Calculated properties

DFT-HSE06 run on RbLiMo3O10 (#62) finished: calculated band gap = 4.20 eV
DFT-HSE06 run on CaHgSiO4·H2O (#9) finished: calculated band gap = 3.79 eV
DFT-HSE06 run on alpha-oxovanadium(IV) sulfate finished: calculated band gap = 3.38 eV
DFT-r2SCAN run on KDyGe2O6 (#15) (remark: 4f levels left out) finished: calculated band gap = 4.30 eV
DFT-HSE06 run on Tl2UPuSe4 (#10) finished: calculated band gap = 1.26 eV
DFT-HSE06 run on AgCoF5 (C2/m) finished: calculated band gap = 2.76 eV
DFT-HSE06 run on magnesium indium selenide (#166) finished: calculated band gap = 1.29 eV
DFT-HSE06 run on MnIn2VCl6 (P-1) finished: calculated band gap = 3.32 eV